When Ba3BiSc2O9 [P-3m1] is calculated with r2SCAN meta-GGA, the ΔE_f is -2.80 eV per atom.